Simulation summary

1. cubic ordered Ga0.75Al0.25P in P-43m, No. 215, Mn replacing Al, alloy with ordered site occupancies: DD-RSH-CAM (remark: this charge state isn't settled) distance from the Mn atom to its nearest neighbour, P (charge +1) 2.42 Å, displacement of the Mn atom from the lattice site (charge +1) 0.02 Å, distance from the Mn atom to its nearest neighbour, P (charge 0) 2.44 Å, displacement of the Mn atom from the lattice site (charge 0) 0.00 Å, distance from the Mn atom to its nearest neighbour, P (charge -1) 2.45 Å, displacement of the Mn atom from the lattice site (charge -1) 0.00 Å